Calculated properties

formula & case & method & remark & calculated ε̄_p(min) − E$_{V}$ of the in-gap P p level, minority spin [eV] & calculated lower band edge of the minority-spin P p defect band within the gap, above E$_{V}$ [eV] & calculated E$_{top}$ of the minority-spin P p gap level − E$_{VBM}$ [eV] & occupancy of the minority-spin in-gap P p level [%] & P character of the minority-spin P p level in the band gap [%] \\
\hline
HfS2 (P-3m1) with P on 5.56% of the S sites (1.7×10²¹ cm⁻³) & bulk layered crystal, periodic array of neutral dopants, at the undoped r2SCAN+rVV10 lattice, no spin-orbit coupling & HSE06 on r²SCAN+rVV10 geometries & not checked against measurements; the valence band edge is ill-defined & 0.69 & 0.52 & 0.75 & 0.0 & 34 \\